Calculated properties

At the r²SCAN (VASP, relaxed) level, substitutional P on Si site 2 (2 Ge and 2 Si neighbors) in layer 3 of the a-Ti0.50(Si,Ge)0.50/Si0.5Ge0.5 interface (sample 9) shows a dopant segregation energy referenced to the bulk of -0.161 eV, an electron Schottky barrier shift ΔφBn of -0.405 eV and a V_doped − V_undoped of 4.84 Å^3.
According to PET-MAD (a learned potential), the Mg hop across Si-O-Si unit no. 19 (132°), along Si(IV)-O-Si(IV), in SiO2 glass (model A, total charge +2) has a form. energy (ref. atom in c-Si and same-charge host) of -0.0396 eV and a site energy difference (final site minus initial site) of 0.453 eV.
According to a tunnelling model on r²SCAN (VASP, relaxed), substitutional Sb on Si site 1 (3 Ge and 1 Si neighbors) in layer 3 of the a-Ti0.33(Si,Ge)0.67/Si0.5Ge0.5 interface (sample 4) has a log₁₀[ρc/(Ω cm²)] of -9.29.
At the HSE06 level, Ge migration along the CH2–Si⁴⁺–CH2 path (each CH2 replacing O) at the Si(110)/SiO2 interface (model D, around site 6, Si–O–Si angles of 127° and 123°) shows a formation energy referenced to the atom in crystalline Si of 4.91 eV, a site energy difference (final site minus initial site) of -0.838 eV and a diffusion barrier of 0.344 eV.
At the kinetic Monte Carlo on BEEF-vdW (Quantum ESPRESSO) level, O on Mo(110) exposed to 1000 L O2 at 250 K shows a θO of 1 ML.
At the PET-MAD (a learned potential) level, Si hopping along Si¹⁺-O-C(for Si⁴⁺) at a Si(110)/SiO2 interface, model A (across 8: Si-O-Si 135°) at -0.1% strain shows a site energy difference (final site minus initial site) of -1.90 eV and a diffusion barrier of 0.0430 eV.
At the kinetic Monte Carlo on PET-MAD (a learned potential) level, O/Pd(1 ML)/Ru(0001) (30 L O2 dosed at 400 K) shows a θO of 0.47 ML.
At the OrbMol (a learned potential, on PBE0 structures) level, the pathway for SiHCl insertion into the H3C-SnH3 bond shows an insertion activation energy ΔE‡ of 31.46 kJ/mol, a net energy change from reactants to products of -221.17 kJ/mol and a S–T splitting of the inserting fragment of 157.89 kJ/mol.
According to BEEF-vdW (VASP), atomic oxygen on a +4% strained Co(0001) surface has an energy of adsorption of oxygen at 1/4 ML surface coverage of -2.71 eV, an E_ads(O) from 1/4 to 1/2 ML of -1.94 eV, a ΔWF at 1/4 ML coverage of 0.53 eV and a perpendicular O vibrational frequency at 1/4 ML of 436 cm-1.
According to HSE06 with spin–orbit coupling, In for Si in plane 2 (site 3, with 1 Ti and 4 Si as neighbours) at a contact of amorphous Ti0.62Si0.38 on Si, sample 2 has a dopant segregation energy referenced to the bulk of -1.01 eV and an electron Schottky barrier shift ΔφBn of 0.219 eV.
According to HSE06 with spin–orbit coupling, sample 1 of the contact of amorphous Ti0.50Si0.50 on silicon with Si replaced by B at plane 5, site 1 (4 Si neighbours) has a dopant segregation energy referenced to the bulk of -0.815 eV and an electron Schottky barrier shift ΔφBn of 0.914 eV.
At the PET-MAD (a learned potential) level, oxygen chemisorbed on a one-atom-thick lithium overlayer on the (111) face of gold at +2 percent strain shows an energy of adsorption of oxygen at 1/4 ML surface coverage of -4.54 eV, an E_ads(O) from 1/4 to 1/2 ML of -3.19 eV, an incremental adsorption energy of O from 1/2 to 1 ML coverage of -1.97 eV and a perpendicular O vibrational frequency at 1/4 ML of 301 cm-1.
According to a tunnelling model on HSE06 (our DFT code, unrelaxed), sample 1 of the contact of amorphous Co0.50Si0.50 on silicon with Si replaced by P at plane 5, site 1 (4 Si neighbours) has a log₁₀[ρc/(Ω cm²)] of -9.41.
At the a tunnelling model on r²SCAN (VASP, relaxed, force limit: 0.01, spin orbit: False) level, sample 2 of the contact of amorphous Zr0.50Si0.50 on silicon with Si replaced by Sn at plane 4, site 1 (4 Si neighbours) shows a log₁₀[ρc/(Ω cm²)] of -9.16.
According to r²SCAN (our DFT code, relaxing), a (11-21) grain boundary in ruthenium with sulfur replacing the host atom at the compressed site has a segregation energy normalised per defect of -0.487 eV, an excess free volume of 0.764 Å and a GB resistance-area product (RA) of 0.8008 fΩ m².
According to PET-MAD (a learned potential), the O2/Au(111) system without coadsorbates has an O2 dissociation barrier height of 0.061 eV and an energy of dissociative adsorption of O2 of -1.38 eV.